## CsRb2Au3Sb2 in R-3m
r²SCAN+rVV10 results
remark: without LO-TO splitting
top optical phonon: 189 cm⁻¹